First-principles data

[transition-state theory on rev-vdW-DF2//r²SCAN+rVV10] bare Ge(100), with buckled dimers (p(2×2)), reaction MeOH → OMe* + H* (dissociative adsorption), 1.28 nm² cell (remark: r2SCAN+rVV10 missed its lab check on barriers): log10 of the rate of crossing the barrier in s⁻¹ (from the gas at 1 Torr, per free site, 100 °C) = 0.7, log10 of the rate of crossing the barrier in s⁻¹ (from the gas at 1 Torr, per free site, 200 °C) = 0.7, log10 of the rate of crossing the barrier in s⁻¹ (from the gas at 1 Torr, per free site, 300 °C) = 0.8, log10 of the rate of crossing the barrier in s⁻¹ (from the gas at 1 Torr, per free site, 400 °C) = 0.8, log10 of the rate constant of crossing the barrier in s⁻¹ (from the adsorbed state, 100 °C) = 4.1, log10 of the rate constant of crossing the barrier in s⁻¹ (from the adsorbed state, 200 °C) = 5.9
[transition-state theory on HSE06-D3(BJ)//r²SCAN+rVV10 with a ωB97M-V cluster correction] Si₀.₅Ge₀.₅(100)-2×1 with one Cl saturating the dangling bond of each dimer atom, etch step (*Ge)2GeCl2 + HCl(g) → (*Ge)GeCl3 + *GeH (HCl breaking the Ge-Ge back bond; once the site has reacted with 1 HCl), at the Ge that starts bonded to Cl at 2.17, Cl at 2.18, Ge at 2.45 and Ge at 2.46 Å, whose 2.46 Å bond breaks, 1.22 nm² cell (remark: r2SCAN+rVV10 missed its lab check on barriers; includes the strain of a crowded layer; one random arrangement of the alloy): log10 of the rate of crossing the barrier in s⁻¹ (from the gas at 1 Torr, per free site, 25 °C) = -28.6, log10 of the rate of crossing the barrier in s⁻¹ (from the gas at 1 Torr, per free site, 250 °C) = -15.2, log10 of the rate of crossing the barrier in s⁻¹ (from the gas at 1 Torr, per free site, 600 °C) = -7.9, log10 of the rate constant of crossing the barrier in s⁻¹ (from the adsorbed state, 25 °C) = -22.7, log10 of the rate constant of crossing the barrier in s⁻¹ (from the adsorbed state, 250 °C) = -8.2
[transition-state theory on RPBE//r²SCAN+rVV10] hydroxylated α-cristobalite SiO₂(101) with 4.9 single silanols per nm², reaction O-ZnMe* + H → O-Zn* + CH4 (ligand's removal by a hydrogen atom; following O-H* + ZnMe2 → O-ZnMe* + CH4; the grafted Zn is bonded to one O of the surface), 1.63 nm² cell (remark: not checked against measurements): log10 of the rate of crossing the barrier in s⁻¹ (from the gas at 1 Torr, per free site, 100 °C) = -1.8, log10 of the rate of crossing the barrier in s⁻¹ (from the gas at 1 Torr, per free site, 200 °C) = -0.4, log10 of the rate of crossing the barrier in s⁻¹ (from the gas at 1 Torr, per free site, 300 °C) = 0.6, log10 of the rate of crossing the barrier in s⁻¹ (from the gas at 1 Torr, per free site, 400 °C) = 1.2
[transition-state theory on HSE06-D3(BJ)//r²SCAN+rVV10] 6-coordinate surface site on α-AlF₃(011̄2), ligand transfer F* + HBr → Br* + HF, which hands Br to a top Al atom (originally bonded to 6 F), 1.92 nm² cell (remark: r2SCAN+rVV10 missed its lab check on barriers; a higher saddle may lie on the way; a lower path may exist): log10 of the rate of crossing the barrier in s⁻¹ (from the gas at 1 Torr, per free site, 150 °C) = -2.3, log10 of the rate of crossing the barrier in s⁻¹ (from the gas at 1 Torr, per free site, 250 °C) = -1.5, log10 of the rate of crossing the barrier in s⁻¹ (from the gas at 1 Torr, per free site, 350 °C) = -0.9, log10 of the rate constant of crossing the barrier in s⁻¹ (from the adsorbed state, 150 °C) = -1.9, log10 of the rate constant of crossing the barrier in s⁻¹ (from the adsorbed state, 250 °C) = 1.0, log10 of the rate constant of crossing the barrier in s⁻¹ (from the adsorbed state, 350 °C) = 3.0
[transition-state theory on RPBE//r²SCAN+rVV10] amorphous Si₃N₄ surface terminated with 4.3 NH₂ and 4.3 NH per nm², etch step (*N)2(*NH)Si(NH2) + HF(g) → (*N)(*NH)SiF(NH2) + *NH (HF breaking the Si-N back bond (to *N)), at the Si that starts bonded to N at 1.71, N at 1.71, N at 1.81 and N at 1.85 Å, whose 1.85 Å bond breaks, 1.16 nm² cell (remark: r2SCAN+rVV10 missed its lab check on barriers; a higher saddle may lie on the way; its edge-sharing tetrahedra may be unusually reactive; one patch of a glass that a learned potential made; one site of one small amorphous model; the surface is metastable, as it has a lower form; this method's largest rise lies between other states): log10 of the rate of crossing the barrier in s⁻¹ (from the gas at 1 Torr, per free site, 250 °C) = -5.6, log10 of the rate of crossing the barrier in s⁻¹ (from the gas at 1 Torr, per free site, 600 °C) = -2.2, log10 of the rate constant of crossing the barrier in s⁻¹ (from the adsorbed state, 25 °C) = -10.4, log10 of the rate constant of crossing the barrier in s⁻¹ (from the adsorbed state, 250 °C) = -0.4, log10 of the rate constant of crossing the barrier in s⁻¹ (from the adsorbed state, 600 °C) = 5.0
[transition-state theory on ωB97M-V//r²SCAN+rVV10 with a CCSD(T) cluster correction] hydrogen-passivated silicon (111) surface, reaction SiH3CH3(g) + H* → SiH2CH3* + H2(g) (exchange with a surface group; the two bonds swap partners) at a surface Si atom, 1.15 nm² cell (remark: not checked against measurements): log10 of the rate of crossing the barrier in s⁻¹ (from the gas at 1 Torr, per free site, 400 °C) = -16.8, log10 of the rate of crossing the barrier in s⁻¹ (from the gas at 1 Torr, per free site, 600 °C) = -12.2, log10 of the rate of crossing the barrier in s⁻¹ (from the gas at 1 Torr, per free site, 800 °C) = -9.4, log10 of the rate of crossing the barrier in s⁻¹ (from the gas at 1 Torr, per free site, 1000 °C) = -7.3, log10 of the rate constant of crossing the barrier in s⁻¹ (from the adsorbed state, 400 °C) = -8.4
[transition-state theory on r²SCAN+rVV10] chlorinated (1̄11) facet of m-HfO₂ carrying 9.2 Cl per square nanometre, ligand transfer Cl* + CF3COOH → CF3COO* + HCl, which hands CF3COO to a top Hf atom (originally bonded to 4 O and 3 Cl), 1.31 nm² cell (remark: this method missed its lab check on barriers; a lower path may exist; includes the strain of a crowded layer): log10 of the rate of crossing the barrier in s⁻¹ (from the gas at 1 Torr, per free site, 150 °C) = -9.7, log10 of the rate of crossing the barrier in s⁻¹ (from the gas at 1 Torr, per free site, 250 °C) = -7.8, log10 of the rate of crossing the barrier in s⁻¹ (from the gas at 1 Torr, per free site, 350 °C) = -6.6, log10 of the rate constant of crossing the barrier in s⁻¹ (from the adsorbed state, 150 °C) = -3.6, log10 of the rate constant of crossing the barrier in s⁻¹ (from the adsorbed state, 250 °C) = -0.7, log10 of the rate constant of crossing the barrier in s⁻¹ (from the adsorbed state, 350 °C) = 1.3
[transition-state theory on HSE06-D3(BJ)//r²SCAN+rVV10] otherwise H-terminated Ge(001)-(2×1), reaction Si2H6(g) → SiH3* + SiH3* (dissociative adsorption; SiH3 goes to the Ge atom and SiH3 to the Sn atom) at neighbouring atoms of two dimers in one row (bare Ge and bare Sn), 2.56 nm² cell (remark: r2SCAN+rVV10 missed its lab check on barriers; a lower path may exist): log10 of the rate of crossing the barrier in s⁻¹ (from the gas at 1 Torr, per free site, 300 °C) = 0.7, log10 of the rate of crossing the barrier in s⁻¹ (from the gas at 1 Torr, per free site, 400 °C) = 0.8, log10 of the rate of crossing the barrier in s⁻¹ (from the gas at 1 Torr, per free site, 500 °C) = 0.9, log10 of the rate constant of crossing the barrier in s⁻¹ (from the adsorbed state, 300 °C) = 6.0, log10 of the rate constant of crossing the barrier in s⁻¹ (from the adsorbed state, 400 °C) = 6.9, log10 of the rate constant of crossing the barrier in s⁻¹ (from the adsorbed state, 500 °C) = 7.5
[transition-state theory on HSE06-D3(BJ)//r²SCAN+rVV10] hydroxylated α-Al₂O₃ substrate, (0001) face, bridging OH site density 15.3 nm⁻², reaction O-AlEt2* + H2O2 → O-AlEt(OEt)* + H2O (oxidant's insertion; following O-H* + AlEt3 → O-AlEt2* + C2H6; the grafted Al is bonded to one O and one OH of the surface), 1.37 nm² cell (remark: not checked against measurements): log10 of the rate of crossing the barrier in s⁻¹ (from the gas at 1 Torr, per free site, 100 °C) = 1.8, log10 of the rate of crossing the barrier in s⁻¹ (from the gas at 1 Torr, per free site, 200 °C) = 1.6, log10 of the rate of crossing the barrier in s⁻¹ (from the gas at 1 Torr, per free site, 300 °C) = 1.6, log10 of the rate of crossing the barrier in s⁻¹ (from the gas at 1 Torr, per free site, 400 °C) = 1.5, log10 of the rate constant of crossing the barrier in s⁻¹ (from the adsorbed state, 100 °C) = 3.0, log10 of the rate constant of crossing the barrier in s⁻¹ (from the adsorbed state, 200 °C) = 5.0
[transition-state theory on rev-vdW-DF2//r²SCAN+rVV10] LiF(100) facet, ligand transfer F* + SOCl2 → Cl* + SOFCl, which hands Cl to a top Li atom (originally bonded to 5 F), 1.18 nm² cell (remark: r2SCAN+rVV10 missed its lab check on barriers; a lower path may exist): log10 of the rate of crossing the barrier in s⁻¹ (from the gas at 1 Torr, per free site, 150 °C) = -10.1, log10 of the rate of crossing the barrier in s⁻¹ (from the gas at 1 Torr, per free site, 250 °C) = -8.1, log10 of the rate of crossing the barrier in s⁻¹ (from the gas at 1 Torr, per free site, 350 °C) = -6.7, log10 of the rate constant of crossing the barrier in s⁻¹ (from the adsorbed state, 150 °C) = -1.5, log10 of the rate constant of crossing the barrier in s⁻¹ (from the adsorbed state, 250 °C) = 1.1, log10 of the rate constant of crossing the barrier in s⁻¹ (from the adsorbed state, 350 °C) = 2.8
[transition-state theory on rev-vdW-DF2//r²SCAN+rVV10] H:3C-SiC(001) (2×1 reconstruction), reaction SiH2Cl2(g) + H* → SiH2Cl* + HCl(g) (exchange with a surface group; the two bonds swap partners) at a surface Si atom, 1.52 nm² cell (remark: not checked against measurements): log10 of the rate of crossing the barrier in s⁻¹ (from the gas at 1 Torr, per free site, 1100 °C) = -5.7, log10 of the rate of crossing the barrier in s⁻¹ (from the gas at 1 Torr, per free site, 1350 °C) = -4.3, log10 of the rate of crossing the barrier in s⁻¹ (from the gas at 1 Torr, per free site, 1600 °C) = -3.3
[transition-state theory on HSE06-D3(BJ)//r²SCAN+rVV10] clean c(4×4)β-reconstructed AlAs(001) surface, reaction AsH3(g) → AsH2* + H* (dissociative adsorption) at the two atoms of one dimer (bare As and bare As), the dimer is the middle one of its block, 1.28 nm² cell (remark: r2SCAN+rVV10 missed its lab check on barriers): log10 of the rate of crossing the barrier in s⁻¹ (from the gas at 1 Torr, per free site, 400 °C) = -6.6, log10 of the rate of crossing the barrier in s⁻¹ (from the gas at 1 Torr, per free site, 550 °C) = -4.7, log10 of the rate of crossing the barrier in s⁻¹ (from the gas at 1 Torr, per free site, 700 °C) = -3.3, log10 of the rate constant of crossing the barrier in s⁻¹ (from the adsorbed state, 400 °C) = -0.2, log10 of the rate constant of crossing the barrier in s⁻¹ (from the adsorbed state, 550 °C) = 2.1, log10 of the rate constant of crossing the barrier in s⁻¹ (from the adsorbed state, 700 °C) = 3.7
[transition-state theory on RPBE//r²SCAN+rVV10] β-ZrF₄(100) bearing one additional ZrF₄ unit, ligand transfer F* + AlCl(CH3)2 → Cl* + AlF(CH3)2, which hands Cl to the added Zr atom (originally bonded to 6 F; already with 2 Cl in place of as many F), 1.54 nm² cell (remark: r2SCAN+rVV10 missed its lab check on barriers; a higher saddle may lie on the way; a lower path may exist; the barrier may be largely the molecule's release from another site): log10 of the rate of crossing the barrier in s⁻¹ (from the gas at 1 Torr, per free site, 250 °C) = -5.6, log10 of the rate of crossing the barrier in s⁻¹ (from the gas at 1 Torr, per free site, 350 °C) = -4.8, log10 of the rate constant of crossing the barrier in s⁻¹ (from the adsorbed state, 150 °C) = 2.3, log10 of the rate constant of crossing the barrier in s⁻¹ (from the adsorbed state, 250 °C) = 4.3, log10 of the rate constant of crossing the barrier in s⁻¹ (from the adsorbed state, 350 °C) = 5.6
[transition-state theory on HSE06-D3(BJ)//r²SCAN+rVV10] bare (111) surface of Cu₂O, etch step CF4(g) → CF3 (near the surface, with no covalent bond to it) + F (on 1 Cu), with the surface's Cu-Cu and Cu-Cu formed (CF4 breaking its C-F bond), 1.24 nm² cell (remark: not checked against measurements; its electronic state is in doubt; the surface is metastable, as it has a lower form): log10 of the rate of crossing the barrier in s⁻¹ (from the gas at 1 Torr, per free site, 25 °C) = -29.9, log10 of the rate of crossing the barrier in s⁻¹ (from the gas at 1 Torr, per free site, 250 °C) = -15.1, log10 of the rate of crossing the barrier in s⁻¹ (from the gas at 1 Torr, per free site, 600 °C) = -7.0, log10 of the rate constant of crossing the barrier in s⁻¹ (from the adsorbed state, 25 °C) = -22.5, log10 of the rate constant of crossing the barrier in s⁻¹ (from the adsorbed state, 250 °C) = -6.8
[transition-state theory on rev-vdW-DF2//r²SCAN+rVV10] bare rutile SnO2(110), etch step *SnF + HF(g) → *SnF-F + H (on 1 O) (HF splitting its H-F bond; once the site has reacted with 1 HF), 1.29 nm² cell (remark: not checked against measurements; a barrierless path may exist; a higher saddle may lie on the way; sensitive to the slab's thickness): log10 of the rate of crossing the barrier in s⁻¹ (from the gas at 1 Torr, per free site, 250 °C) = 4.1, log10 of the rate of crossing the barrier in s⁻¹ (from the gas at 1 Torr, per free site, 600 °C) = 3.4, log10 of the rate constant of crossing the barrier in s⁻¹ (from the adsorbed state, 25 °C) = -0.4, log10 of the rate constant of crossing the barrier in s⁻¹ (from the adsorbed state, 250 °C) = 5.3, log10 of the rate constant of crossing the barrier in s⁻¹ (from the adsorbed state, 600 °C) = 8.3
[transition-state theory on RPBE//r²SCAN+rVV10] diamond(100)-(2×1):H, one H on each dimer atom, etch step (*C)2(*CH)CH + H(g) → (*C)(*CH)CH2 + *C• (H• breaking the C-C back bond), 1.01 nm² cell (remark: r2SCAN+rVV10 missed its lab check on barriers; semilocal DFT tends to lower or remove radicals' barriers): log10 of the rate of crossing the barrier in s⁻¹ (from the gas at 1 Torr, per free site, 25 °C) = -24.2, log10 of the rate of crossing the barrier in s⁻¹ (from the gas at 1 Torr, per free site, 250 °C) = -11.7, log10 of the rate of crossing the barrier in s⁻¹ (from the gas at 1 Torr, per free site, 600 °C) = -5.1
[transition-state theory on ωB97M-V//r²SCAN+rVV10] bare InAs(110), reaction H2 → H* + H* (dissociative adsorption), 1.57 nm² cell (remark: r2SCAN+rVV10 missed its lab check on barriers): log10 of the rate of crossing the barrier in s⁻¹ (from the gas at 1 Torr, per free site, 100 °C) = -17.2, log10 of the rate of crossing the barrier in s⁻¹ (from the gas at 1 Torr, per free site, 200 °C) = -12.7, log10 of the rate of crossing the barrier in s⁻¹ (from the gas at 1 Torr, per free site, 300 °C) = -9.8, log10 of the rate of crossing the barrier in s⁻¹ (from the gas at 1 Torr, per free site, 400 °C) = -7.7
[transition-state theory on rev-vdW-DF2//r²SCAN+rVV10] clean bixbyite In₂O₃(111), ligand transfer O* + CF4 → O-CF3* + F*, which hands F to a top In atom (originally bonded to 5 O), 1.78 nm² cell (remark: not checked against measurements; the ligand ends on another atom): log10 of the rate of crossing the barrier in s⁻¹ (from the gas at 1 Torr, per free site, 150 °C) = -23.1, log10 of the rate of crossing the barrier in s⁻¹ (from the gas at 1 Torr, per free site, 250 °C) = -18.2, log10 of the rate of crossing the barrier in s⁻¹ (from the gas at 1 Torr, per free site, 350 °C) = -14.9, log10 of the rate constant of crossing the barrier in s⁻¹ (from the adsorbed state, 150 °C) = -15.3, log10 of the rate constant of crossing the barrier in s⁻¹ (from the adsorbed state, 250 °C) = -10.1, log10 of the rate constant of crossing the barrier in s⁻¹ (from the adsorbed state, 350 °C) = -6.6
[transition-state theory on rev-vdW-DF2//r²SCAN+rVV10] NH₂/OH/NH-terminated a-Si₂N₂O (1.7, 3.4 and 3.4 groups/nm², respectively), etch step (*O)SiF3 + HF(g) → *OH + SiF4(g) (HF breaking the last Si-O back bond, with a neighbouring group of the surface as the proton's relay; once the site has reacted with 2 HF; the site also has a dative bond to *NH2), at the Si that starts bonded to F at 1.64, F at 1.64, F at 1.67, N at 1.74 and O at 1.77 Å, whose 1.77 Å bond breaks, 1.18 nm² cell (remark: r2SCAN+rVV10 missed its lab check on barriers; a higher saddle may lie on the way; its edge-sharing tetrahedra may be unusually reactive; one patch of a glass that a learned potential made; one site of one small amorphous model; other bonds change too; the reference surface relaxed to a lower form; the surface is metastable, as it has a lower form): log10 of the rate of crossing the barrier in s⁻¹ (from the gas at 1 Torr, per free site, 250 °C) = -4.2, log10 of the rate of crossing the barrier in s⁻¹ (from the gas at 1 Torr, per free site, 600 °C) = -1.6, log10 of the rate constant of crossing the barrier in s⁻¹ (from the adsorbed state, 25 °C) = -11.6, log10 of the rate constant of crossing the barrier in s⁻¹ (from the adsorbed state, 250 °C) = -1.4, log10 of the rate constant of crossing the barrier in s⁻¹ (from the adsorbed state, 600 °C) = 4.0
[transition-state theory on HSE06-D3(BJ)//r²SCAN+rVV10] fluorinated wurtzite ZnO(10-10), with 11.9 F per nm², ligand transfer F* + CH3COOH → CH3COO* + HF, which hands CH3COO to a top Zn atom (originally bonded to 4 F and 1 O), 1.34 nm² cell (remark: r2SCAN+rVV10 missed its lab check on barriers; a lower path may exist; the products lie above the transition state; the surface is metastable, as it has a lower form): log10 of the rate of crossing the barrier in s⁻¹ (from the gas at 1 Torr, per free site, 350 °C) = 4.0, log10 of the rate constant of crossing the barrier in s⁻¹ (from the adsorbed state, 150 °C) = 6.5, log10 of the rate constant of crossing the barrier in s⁻¹ (from the adsorbed state, 250 °C) = 7.7, log10 of the rate constant of crossing the barrier in s⁻¹ (from the adsorbed state, 350 °C) = 8.5
[transition-state theory on ωB97M-V//r²SCAN+rVV10] LaCl3(10-10), ligand transfer Cl* + HCOOH → HCOO* + HCl, which hands HCOO to a top La atom (originally bonded to 8 Cl), 1.96 nm² cell (remark: r2SCAN+rVV10 missed its lab check on barriers): log10 of the rate of crossing the barrier in s⁻¹ (from the gas at 1 Torr, per free site, 250 °C) = -1.6, log10 of the rate of crossing the barrier in s⁻¹ (from the gas at 1 Torr, per free site, 350 °C) = -1.2, log10 of the rate constant of crossing the barrier in s⁻¹ (from the adsorbed state, 150 °C) = -3.7, log10 of the rate constant of crossing the barrier in s⁻¹ (from the adsorbed state, 250 °C) = -0.6, log10 of the rate constant of crossing the barrier in s⁻¹ (from the adsorbed state, 350 °C) = 1.5
[transition-state theory on HSE06-D3(BJ)//r²SCAN+rVV10] clean, fully strained Ge₀.₈₇₅Sn₀.₁₂₅(001)-2×1, lattice-matched in plane to Ge (strain −1.9%), reaction SiH3CH3(g) → SiH2CH3* + H* (dissociative adsorption) at the two atoms of one dimer (bare Ge and bare Ge), 2.56 nm² cell (remark: r2SCAN+rVV10 missed its lab check on barriers; a lower path may exist; one random arrangement of the alloy): log10 of the rate of crossing the barrier in s⁻¹ (from the gas at 1 Torr, per free site, 300 °C) = 0.0, log10 of the rate of crossing the barrier in s⁻¹ (from the gas at 1 Torr, per free site, 400 °C) = 0.3, log10 of the rate of crossing the barrier in s⁻¹ (from the gas at 1 Torr, per free site, 500 °C) = 0.6, log10 of the rate constant of crossing the barrier in s⁻¹ (from the adsorbed state, 300 °C) = 5.4, log10 of the rate constant of crossing the barrier in s⁻¹ (from the adsorbed state, 400 °C) = 6.4, log10 of the rate constant of crossing the barrier in s⁻¹ (from the adsorbed state, 500 °C) = 7.2
[transition-state theory on r²SCAN+rVV10] bare RuO₂(110) surface, etch step CHF3(g) → CHF2 (on 1 O and 1 Ru) + F (on 1 Ru) (CHF3 breaking its C-F bond), 1.18 nm² cell (remark: not checked against measurements; r2SCAN+rVV10's magnetism here may be an artefact): log10 of the rate of crossing the barrier in s⁻¹ (from the gas at 1 Torr, per free site, 250 °C) = -7.0, log10 of the rate of crossing the barrier in s⁻¹ (from the gas at 1 Torr, per free site, 600 °C) = -3.5, log10 of the rate constant of crossing the barrier in s⁻¹ (from the adsorbed state, 25 °C) = -14.3, log10 of the rate constant of crossing the barrier in s⁻¹ (from the adsorbed state, 250 °C) = -2.8, log10 of the rate constant of crossing the barrier in s⁻¹ (from the adsorbed state, 600 °C) = 3.4